First-principles data

When 1,2-ethanedithiol adsorbed on a-Si3N4 with 4.3 NH2/nm² and 4.3 NH/nm² (1.16 nm² supercell) is calculated with r²SCAN+rVV10 (remark: one patch of a glass that a learned potential made; the slab has a lower form), the shortest distance from the molecule's S to the surface's H is 2.67 Å, the shortest distance from the molecule's H to the surface's N is 2.38 Å and the net Bader charge of the adsorbed molecule is -0.03 e.